Simulation summary

[r²SCAN+rVV10] C4H4IN3 [Cmce]: occupation n_2p per C atom = 2.3, barycentre of the filled part of the C 2p band referenced to the valence band edge E_v = -5.59 eV, occupation n_1s per H atom = 0.6, barycentre of the filled part of the H 1s band referenced to the valence band edge E_v = -6.70 eV, occupation n_2p per N atom = 3.6, barycentre of the filled part of the N 2p band referenced to the valence band edge E_v = -4.35 eV
[r2SCAN] NiRh6Ga5 [No. 71]: occupation n_4p per Ga atom = 2.1, barycentre of the filled part of the Ga 4p band referenced to the Fermi energy = -4.61 eV
[r2SCAN] MgSn3 [No. 139]: occupation n_5s per Sn atom = 1.7, barycentre of the filled part of the Sn 5s band referenced to the Fermi energy = -6.73 eV, occupation n_5p per Sn atom = 2.6, barycentre of the filled part of the Sn 5p band referenced to the Fermi energy = -3.33 eV
[r2SCAN] Ti2GaB2 [No. 65]: occupation n_2p per B atom = 2.6, barycentre of the filled part of the B 2p band referenced to the Fermi energy = -4.83 eV
[r2SCAN] HfIrPtZn [No. 119]: occupation n_5d per Hf atom = 3.2, barycentre of the filled part of the Hf 5d band referenced to the Fermi energy = -3.48 eV, occupation n_5d per Ir atom = 8.2, barycentre of the filled part of the Ir 5d band referenced to the Fermi energy = -2.89 eV, occupation n_5d per Pt atom = 9.0, barycentre of the filled part of the Pt 5d band referenced to the Fermi energy = -4.06 eV
[r2SCAN] CsRbGa2As2O7 [No. 44]: occupation n_4p per Ga atom = 0.8, barycentre of the filled part of the Ga 4p band referenced to the valence band edge E_v = -3.76 eV, occupation n_4s per As atom = 1.3, barycentre of the filled part of the As 4s band referenced to the valence band edge E_v = -6.88 eV, occupation n_4p per As atom = 1.8, barycentre of the filled part of the As 4p band referenced to the valence band edge E_v = -3.55 eV
[r2SCAN] YInGe [No. 63]: occupation n_4s per Ge atom = 1.4, barycentre of the filled part of the Ge 4s band referenced to the Fermi energy = -8.42 eV, occupation n_4p per Ge atom = 3.0, barycentre of the filled part of the Ge 4p band referenced to the Fermi energy = -2.59 eV
[r2SCAN] MgAl2(PO4)2(OH)2·8H2O [No. 2]: occupation n_2p per O atom = 5.1, barycentre of the filled part of the O 2p band referenced to the valence band edge E_v = -3.23 eV
[r2SCAN] Na8AuHg2 [No. 12]: occupation n_5d per Au atom = 9.9, barycentre of the filled part of the Au 5d band referenced to the Fermi energy = -4.15 eV, occupation n_5d per Hg atom = 10, barycentre of the filled part of the Hg 5d band referenced to the Fermi energy = -7.56 eV
[r²SCAN+U] InCrWO6 [No. 163]: occupation n_5s per In atom = 0.5, barycentre of the filled part of the In 5s band referenced to the valence band edge E_v = -6.11 eV, occupation n_5p per In atom = 0.7, barycentre of the filled part of the In 5p band referenced to the valence band edge E_v = -4.71 eV, occupation n_3d per Cr atom = 4.1, barycentre of the filled part of the Cr 3d band referenced to the valence band edge E_v = -2.10 eV
[r2SCAN] ordered Hf0.3Zr0.7 [No. 71]: occupation n_5d per Hf atom = 3.0, barycentre of the filled part of the Hf 5d band referenced to the Fermi energy = -1.45 eV, occupation n_4d per Zr atom = 3.1, barycentre of the filled part of the Zr 4d band referenced to the Fermi energy = -1.45 eV
[r²SCAN+rVV10] Pb2BiVO6 [No. 14]: occupation n_6p per Bi atom = 1.3, barycentre of the filled part of the Bi 6p band referenced to the valence band edge E_v = -3.62 eV, occupation n_3d per V atom = 3.0, barycentre of the filled part of the V 3d band referenced to the valence band edge E_v = -3.59 eV, occupation n_2p per O atom = 4.9, barycentre of the filled part of the O 2p band referenced to the valence band edge E_v = -2.62 eV
[r2SCAN] niobium dioxyfluoride [No. 19]: occupation n_4d per Nb atom = 2.4, barycentre of the filled part of the Nb 4d band referenced to the valence band edge E_v = -3.40 eV, occupation n_2p per O atom = 4.7, barycentre of the filled part of the O 2p band referenced to the valence band edge E_v = -1.93 eV, occupation n_2p per F atom = 5.6, barycentre of the filled part of the F 2p band referenced to the valence band edge E_v = -3.20 eV
[r²SCAN+rVV10] C12H8CdN4O2 [P21/c]: occupation n_4d per Cd atom = 10, barycentre of the filled part of the Cd 4d band referenced to the valence band edge E_v = -7.05 eV, occupation n_2p per C atom = 2.6, barycentre of the filled part of the C 2p band referenced to the valence band edge E_v = -5.72 eV, occupation n_2p per O atom = 4.8, barycentre of the filled part of the O 2p band referenced to the valence band edge E_v = -3.79 eV
[r²SCAN+U] CuZnIrO4 [No. 74]: occupation n_3d per Cu atom = 9.3, barycentre of the filled part of the Cu 3d band referenced to the Fermi energy = -3.99 eV, occupation n_3d per Zn atom = 9.9, barycentre of the filled part of the Zn 3d band referenced to the Fermi energy = -5.96 eV, occupation n_5d per Ir atom = 6.7, barycentre of the filled part of the Ir 5d band referenced to the Fermi energy = -3.32 eV
[r2SCAN] CuPuZrS4 [No. 74]: occupation n_3p per S atom = 4.6, barycentre of the filled part of the S 3p band referenced to the Fermi energy = -3.63 eV
[r2SCAN] LiBaGe2 [No. 62]: occupation n_5p per Ba atom = 6.0, barycentre of the filled part of the Ba 5p band referenced to the Fermi energy = -13.67 eV, occupation n_4s per Ge atom = 1.5, barycentre of the filled part of the Ge 4s band referenced to the Fermi energy = -8.15 eV, occupation n_4p per Ge atom = 3.4, barycentre of the filled part of the Ge 4p band referenced to the Fermi energy = -2.19 eV
[r²SCAN+rVV10] C13H16I2N4O [No. 2]: occupation n_2p per N atom = 3.0, barycentre of the filled part of the N 2p band referenced to the valence band edge E_v = -6.52 eV, occupation n_5p per I atom = 5.7, barycentre of the filled part of the I 5p band referenced to the valence band edge E_v = -0.45 eV
[r2SCAN] ZrTi2Nb [No. 123]: occupation n_4d per Zr atom = 3.2, barycentre of the filled part of the Zr 4d band referenced to the Fermi energy = -1.36 eV, occupation n_3d per Ti atom = 2.8, barycentre of the filled part of the Ti 3d band referenced to the Fermi energy = -1.16 eV, occupation n_4d per Nb atom = 4.5, barycentre of the filled part of the Nb 4d band referenced to the Fermi energy = -1.54 eV
[r2SCAN] SrAgAuIn [No. 160]: occupation n_4d per Ag atom = 9.8, barycentre of the filled part of the Ag 4d band referenced to the Fermi energy = -5.14 eV, occupation n_5d per Au atom = 9.7, barycentre of the filled part of the Au 5d band referenced to the Fermi energy = -4.73 eV, occupation n_5s per In atom = 1.5, barycentre of the filled part of the In 5s band referenced to the Fermi energy = -5.84 eV
[r²SCAN+rVV10] InTa4Te6Se2 [No. 44]: occupation n_5s per In atom = 1.1, barycentre of the filled part of the In 5s band referenced to the valence band edge E_v = -6.74 eV, occupation n_5p per In atom = 1.8, occupation n_5d per Ta atom = 4.0, barycentre of the filled part of the Ta 5d band referenced to the valence band edge E_v = -2.44 eV, occupation n_5s per Te atom = 1.7
[r²SCAN+U] Ca3CeV4O12 [No. 6]: occupation n_2p per O atom = 5.0, barycentre of the filled part of the O 2p band referenced to the Fermi energy = -4.54 eV
[r2SCAN] Zr2Co2Pd [No. 127]: occupation n_4d per Zr atom = 3.1, barycentre of the filled part of the Zr 4d band referenced to the Fermi energy = -2.39 eV, occupation n_3d per Co atom = 7.8, barycentre of the filled part of the Co 3d band referenced to the Fermi energy = -2.13 eV, occupation n_4d per Pd atom = 9.2, barycentre of the filled part of the Pd 4d band referenced to the Fermi energy = -3.22 eV
[r²SCAN+rVV10] CaAgBi2 [No. 129]: occupation n_4d per Ag atom = 9.9, barycentre of the filled part of the Ag 4d band referenced to the Fermi energy = -4.88 eV, occupation n_6s per Bi atom = 1.9, barycentre of the filled part of the Bi 6s band referenced to the Fermi energy = -10.87 eV, occupation n_6p per Bi atom = 3.8, barycentre of the filled part of the Bi 6p band referenced to the Fermi energy = -2.40 eV